Simulation summary

cinnabar-type cadmium telluride (space group No. 152); PBEsol; θ_D from the mean sound velocity: 173.8 K [experimental value: CdTe (phase not stated): Debye temperature 158 K (bulk value)]